First-principles data

tetragonal Cr₂CN (P4/mmm, tetragonal) by r2SCAN (remark: not the ground state) -> density of states within about 0.2 eV of the Fermi level 0.385 states/eV per atom, mean Fermi velocity 2.760 10⁵ m/s, spin polarisation near the Fermi level 66.43 %, largest spin moment on one atom 2.339 μB
gallium monoselenide, freestanding sheet, +4% biaxial strain in its plane by PBEsol -> mean distance to the nearest neighbour 2.479 Å, height between the outermost atoms 4.669 Å, shortest distance from Ga to its first shell of neighbours 2.447 Å, longest distance from Ga to its first shell of neighbours 2.512 Å
ScLuO3 (P-3m1) by PBEsol -> calculated smallest direct gap 4.044 eV
orthorhombic InSbS₄ (Cmmm, orthorhombic) by MACE-MPA-0 (machine-learned potential) -> formation energy -0.08 eV per atom
rutile tin(IV) oxide (P4₂/mnm, tetragonal) by PBEsol -> energy relative to the P6222 structure -477.3 meV/atom
orthorhombic Hg₃S₂Se (Imm2, orthorhombic) by PET-OMat-S (machine-learned potential) -> bulk modulus 46 GPa
rhombohedral GaNaSSe (R3m, rhombohedral) by PBE+D3(BJ) -> density of states within about 0.2 eV of the Fermi level 1.067 states/eV per atom, mean Fermi velocity 2.523 10⁵ m/s
tetragonal AlAgPtNi (P4mm, tetragonal) by SCAN (remark: doubtful: it includes the strain energy of another functional's geometry) -> formation energy -0.29 eV per atom